First-principles data

K4CdCl6 [R-3c] by r2SCAN+rVV10 -> r.m.s. amplitude of thermal vibration of K along the c-axis at T = 298 K 0.151 angstrom, u$_{rms}$,⊥c(K, 298 K) 0.163 angstrom, r.m.s. amplitude of thermal vibration of Cd along the c-axis at T = 298 K 0.117 angstrom, u$_{rms}$,⊥c(Cd, 298 K) 0.124 angstrom, r.m.s. amplitude of thermal vibration of Cl along the c-axis at T = 298 K 0.141 angstrom, u$_{rms}$,⊥c(Cl, 298 K) 0.148 angstrom
BeZn$_{2}$MgO$_{4}$ [I-42m] by DFT-r2SCAN -> r.m.s. amplitude of thermal vibration of O along the c-axis at T = 298 K 0.078 angstrom, u$_{rms}$,⊥c(O, 298 K) 0.073 angstrom
HfS$_{2}$ [R-3m] by r2SCAN+rVV10 -> r.m.s. amplitude of thermal vibration of Hf along the c-axis at T = 298 K 0.126 angstrom, u$_{rms}$,⊥c(Hf, 298 K) 0.077 angstrom, r.m.s. amplitude of thermal vibration of S along the c-axis at T = 298 K 0.102 angstrom, u$_{rms}$,⊥c(S, 298 K) 0.087 angstrom
GaOF [P41212] by DFT-r2SCAN -> r.m.s. amplitude of thermal vibration of Ga along the c-axis at T = 298 K 0.063 angstrom, u$_{rms}$,⊥c(Ga, 298 K) 0.085 angstrom, r.m.s. amplitude of thermal vibration of O along the c-axis at T = 298 K 0.071 angstrom, u$_{rms}$,⊥c(O, 298 K) 0.093 angstrom, r.m.s. amplitude of thermal vibration of F along the c-axis at T = 298 K 0.081 angstrom, u$_{rms}$,⊥c(F, 298 K) 0.109 angstrom
VGaO$_{4}$ [C2/m] by DFT-r2SCAN -> u$_{rms}$(O) along a at 298 K 0.085 angstrom, rms displacement of O along the b axis at 298 K 0.085 angstrom, r.m.s. amplitude of thermal vibration of O along the c-axis at T = 298 K 0.089 angstrom
AgGa2AsSe2 [I-4m2] by r2SCAN+rVV10 -> r.m.s. amplitude of thermal vibration of Ag along the c-axis at T = 298 K 0.150 angstrom, u$_{rms}$,⊥c(Ag, 298 K) 0.208 angstrom, r.m.s. amplitude of thermal vibration of Ga along the c-axis at T = 298 K 0.109 angstrom, u$_{rms}$,⊥c(Ga, 298 K) 0.103 angstrom, r.m.s. amplitude of thermal vibration of As along the c-axis at T = 298 K 0.100 angstrom, u$_{rms}$,⊥c(As, 298 K) 0.093 angstrom
NiTlNaF$_{6}$ [P-31c] by r2SCAN+U -> r.m.s. amplitude of thermal vibration of F along the c-axis at T = 298 K 0.143 angstrom, u$_{rms}$,⊥c(F, 298 K) 0.124 angstrom
HfY$_{3}$Li$_{3}$S$_{8}$ [R-3m] by DFT-r2SCAN -> r.m.s. amplitude of thermal vibration of S along the c-axis at T = 298 K 0.096 angstrom, u$_{rms}$,⊥c(S, 298 K) 0.090 angstrom
Mg2Mn2Ta2O9 [P-3c1] by r2SCAN+U -> r.m.s. amplitude of thermal vibration of O along the c-axis at T = 298 K 0.080 angstrom, u$_{rms}$,⊥c(O, 298 K) 0.074 angstrom
BeCdS$_{2}$ [Pmc2$_{1}$] by DFT-r2SCAN -> u$_{rms}$(S) along a at 298 K 0.094 angstrom, rms displacement of S along the b axis at 298 K 0.088 angstrom, r.m.s. amplitude of thermal vibration of S along the c-axis at T = 298 K 0.088 angstrom
TaYO$_{4}$ [P2$_{1}$/c] by DFT-r2SCAN -> u$_{rms}$(Y) along a at 298 K 0.082 angstrom, rms displacement of Y along the b axis at 298 K 0.070 angstrom, r.m.s. amplitude of thermal vibration of Y along the c-axis at T = 298 K 0.065 angstrom, u$_{rms}$(Ta) along a at 298 K 0.062 angstrom, rms displacement of Ta along the b axis at 298 K 0.062 angstrom, r.m.s. amplitude of thermal vibration of Ta along the c-axis at T = 298 K 0.058 angstrom
X1-Er$_{2}$SiO$_{5}$ by DFT-r2SCAN -> u$_{rms}$(O) along a at 298 K 0.083 angstrom, rms displacement of O along the b axis at 298 K 0.078 angstrom, r.m.s. amplitude of thermal vibration of O along the c-axis at T = 298 K 0.082 angstrom
KSr$_{4}$B$_{3}$O$_{9}$ [Ama2] by DFT-r2SCAN -> u$_{rms}$(K) along a at 298 K 0.122 angstrom, rms displacement of K along the b axis at 298 K 0.133 angstrom, r.m.s. amplitude of thermal vibration of K along the c-axis at T = 298 K 0.152 angstrom, u$_{rms}$(Sr) along a at 298 K 0.089 angstrom, rms displacement of Sr along the b axis at 298 K 0.082 angstrom, r.m.s. amplitude of thermal vibration of Sr along the c-axis at T = 298 K 0.073 angstrom
SrMn$_{3}$P$_{3}$O$_{12}$ [Imma] by r2SCAN+U -> u$_{rms}$(P) along a at 298 K 0.070 angstrom, rms displacement of P along the b axis at 298 K 0.068 angstrom, r.m.s. amplitude of thermal vibration of P along the c-axis at T = 298 K 0.067 angstrom, u$_{rms}$(O) along a at 298 K 0.092 angstrom, rms displacement of O along the b axis at 298 K 0.089 angstrom, r.m.s. amplitude of thermal vibration of O along the c-axis at T = 298 K 0.088 angstrom
Cs4Bi2MnCl12 [R-3m] by r2SCAN+U+rVV10 -> r.m.s. amplitude of thermal vibration of Cs along the c-axis at T = 298 K 0.175 angstrom, u$_{rms}$,⊥c(Cs, 298 K) 0.175 angstrom, r.m.s. amplitude of thermal vibration of Bi along the c-axis at T = 298 K 0.118 angstrom, u$_{rms}$,⊥c(Bi, 298 K) 0.123 angstrom, r.m.s. amplitude of thermal vibration of Mn along the c-axis at T = 298 K 0.113 angstrom, u$_{rms}$,⊥c(Mn, 298 K) 0.122 angstrom
TbS$_{2}$ [P2$_{1}$/c] by DFT-r2SCAN -> u$_{rms}$(Tb) along a at 298 K 0.083 angstrom, rms displacement of Tb along the b axis at 298 K 0.079 angstrom, r.m.s. amplitude of thermal vibration of Tb along the c-axis at T = 298 K 0.081 angstrom, u$_{rms}$(S) along a at 298 K 0.082 angstrom, rms displacement of S along the b axis at 298 K 0.088 angstrom, r.m.s. amplitude of thermal vibration of S along the c-axis at T = 298 K 0.084 angstrom
AlCu [Pnma] by DFT-r2SCAN -> u$_{rms}$(Cu) along a at 298 K 0.104 angstrom, rms displacement of Cu along the b axis at 298 K 0.074 angstrom, r.m.s. amplitude of thermal vibration of Cu along the c-axis at T = 298 K 0.082 angstrom, u$_{rms}$(Al) along a at 298 K 0.086 angstrom, rms displacement of Al along the b axis at 298 K 0.084 angstrom, r.m.s. amplitude of thermal vibration of Al along the c-axis at T = 298 K 0.091 angstrom
Ni$_{2}$BiBP$_{2}$O$_{10}$ [P2$_{1}$/m] by r2SCAN+U -> u$_{rms}$(Bi) along a at 298 K 0.072 angstrom, rms displacement of Bi along the b axis at 298 K 0.084 angstrom, r.m.s. amplitude of thermal vibration of Bi along the c-axis at T = 298 K 0.062 angstrom, u$_{rms}$(Ni) along a at 298 K 0.075 angstrom, rms displacement of Ni along the b axis at 298 K 0.074 angstrom, r.m.s. amplitude of thermal vibration of Ni along the c-axis at T = 298 K 0.068 angstrom
YBi2FeO6 [R3] by r2SCAN+U -> r.m.s. amplitude of thermal vibration of O along the c-axis at T = 298 K 0.102 angstrom, u$_{rms}$,⊥c(O, 298 K) 0.100 angstrom
PdHgCs$_{2}$Cl$_{6}$ [I4/mmm] by r2SCAN+rVV10 -> r.m.s. amplitude of thermal vibration of Cs along the c-axis at T = 298 K 0.176 angstrom, u$_{rms}$,⊥c(Cs, 298 K) 0.169 angstrom, r.m.s. amplitude of thermal vibration of Hg along the c-axis at T = 298 K 0.119 angstrom, u$_{rms}$,⊥c(Hg, 298 K) 0.135 angstrom, r.m.s. amplitude of thermal vibration of Pd along the c-axis at T = 298 K 0.119 angstrom, u$_{rms}$,⊥c(Pd, 298 K) 0.113 angstrom
Ca5VN5 [Pbcm] by DFT-r2SCAN -> u$_{rms}$(Ca) along a at 298 K 0.078 angstrom, rms displacement of Ca along the b axis at 298 K 0.083 angstrom, r.m.s. amplitude of thermal vibration of Ca along the c-axis at T = 298 K 0.082 angstrom, u$_{rms}$(V) along a at 298 K 0.062 angstrom, rms displacement of V along the b axis at 298 K 0.060 angstrom, r.m.s. amplitude of thermal vibration of V along the c-axis at T = 298 K 0.061 angstrom
W$_{2}$BaTeO$_{9}$ [P2$_{1}$] by DFT-r2SCAN -> u$_{rms}$(Ba) along a at 298 K 0.142 angstrom, rms displacement of Ba along the b axis at 298 K 0.103 angstrom, r.m.s. amplitude of thermal vibration of Ba along the c-axis at T = 298 K 0.094 angstrom, u$_{rms}$(W) along a at 298 K 0.081 angstrom, rms displacement of W along the b axis at 298 K 0.076 angstrom, r.m.s. amplitude of thermal vibration of W along the c-axis at T = 298 K 0.071 angstrom
CoMoO3(SeO3)·H2O [P-1] by r2SCAN+U -> u$_{rms}$(H) along a at 298 K 0.157 angstrom, rms displacement of H along the b axis at 298 K 0.171 angstrom, r.m.s. amplitude of thermal vibration of H along the c-axis at T = 298 K 0.179 angstrom, u$_{rms}$(Se) along a at 298 K 0.086 angstrom, rms displacement of Se along the b axis at 298 K 0.087 angstrom, r.m.s. amplitude of thermal vibration of Se along the c-axis at T = 298 K 0.085 angstrom
Ga$_{2}$Cu$_{2}$SeS$_{3}$ [C2] by DFT-r2SCAN -> u$_{rms}$(Cu) along a at 298 K 0.119 angstrom, rms displacement of Cu along the b axis at 298 K 0.120 angstrom, r.m.s. amplitude of thermal vibration of Cu along the c-axis at T = 298 K 0.118 angstrom, u$_{rms}$(Ga) along a at 298 K 0.090 angstrom, rms displacement of Ga along the b axis at 298 K 0.092 angstrom, r.m.s. amplitude of thermal vibration of Ga along the c-axis at T = 298 K 0.093 angstrom
BaRbPO$_{4}$ [Pnma] by DFT-r2SCAN -> u$_{rms}$(P) along a at 298 K 0.085 angstrom, rms displacement of P along the b axis at 298 K 0.081 angstrom, r.m.s. amplitude of thermal vibration of P along the c-axis at T = 298 K 0.081 angstrom, u$_{rms}$(O) along a at 298 K 0.113 angstrom, rms displacement of O along the b axis at 298 K 0.114 angstrom, r.m.s. amplitude of thermal vibration of O along the c-axis at T = 298 K 0.108 angstrom
Ni$_{4}$Co$_{3}$ [I4/mmm] by DFT-r2SCAN -> r.m.s. amplitude of thermal vibration of Co along the c-axis at T = 298 K 0.064 angstrom, u$_{rms}$,⊥c(Co, 298 K) 0.064 angstrom, r.m.s. amplitude of thermal vibration of Ni along the c-axis at T = 298 K 0.063 angstrom, u$_{rms}$,⊥c(Ni, 298 K) 0.062 angstrom
SiAsSe [Pnna] by r2SCAN+rVV10 -> u$_{rms}$(Se) along a at 298 K 0.126 angstrom, rms displacement of Se along the b axis at 298 K 0.122 angstrom, r.m.s. amplitude of thermal vibration of Se along the c-axis at T = 298 K 0.120 angstrom
CoNaCs$_{2}$F$_{6}$ [C2/m] by r2SCAN+U -> u$_{rms}$(Co) along a at 298 K 0.097 angstrom, rms displacement of Co along the b axis at 298 K 0.098 angstrom, r.m.s. amplitude of thermal vibration of Co along the c-axis at T = 298 K 0.097 angstrom, u$_{rms}$(F) along a at 298 K 0.132 angstrom, rms displacement of F along the b axis at 298 K 0.136 angstrom, r.m.s. amplitude of thermal vibration of F along the c-axis at T = 298 K 0.136 angstrom
SnHfS$_{4}$ [P2/m] by r2SCAN+rVV10 -> u$_{rms}$(Hf) along a at 298 K 0.095 angstrom, rms displacement of Hf along the b axis at 298 K 0.089 angstrom, r.m.s. amplitude of thermal vibration of Hf along the c-axis at T = 298 K 0.151 angstrom, u$_{rms}$(Sn) along a at 298 K 0.095 angstrom, rms displacement of Sn along the b axis at 298 K 0.081 angstrom, r.m.s. amplitude of thermal vibration of Sn along the c-axis at T = 298 K 0.157 angstrom
La$_{4}$Si$_{2}$O$_{7}$S$_{3}$ [I4$_{1}$/amd] by DFT-r2SCAN -> r.m.s. amplitude of thermal vibration of S along the c-axis at T = 298 K 0.100 angstrom, u$_{rms}$,⊥c(S, 298 K) 0.107 angstrom
LaNiBN [P4/nmm] by DFT-r2SCAN -> r.m.s. amplitude of thermal vibration of La along the c-axis at T = 298 K 0.082 angstrom, u$_{rms}$,⊥c(La, 298 K) 0.066 angstrom, r.m.s. amplitude of thermal vibration of Ni along the c-axis at T = 298 K 0.072 angstrom, u$_{rms}$,⊥c(Ni, 298 K) 0.079 angstrom, r.m.s. amplitude of thermal vibration of B along the c-axis at T = 298 K 0.092 angstrom, u$_{rms}$,⊥c(B, 298 K) 0.087 angstrom
PtZnTeO$_{6}$ [P4$_{2}$nm] by DFT-r2SCAN -> r.m.s. amplitude of thermal vibration of Zn along the c-axis at T = 298 K 0.058 angstrom, u$_{rms}$,⊥c(Zn, 298 K) 0.075 angstrom, r.m.s. amplitude of thermal vibration of Pt along the c-axis at T = 298 K 0.044 angstrom, u$_{rms}$,⊥c(Pt, 298 K) 0.048 angstrom, r.m.s. amplitude of thermal vibration of Te along the c-axis at T = 298 K 0.045 angstrom, u$_{rms}$,⊥c(Te, 298 K) 0.051 angstrom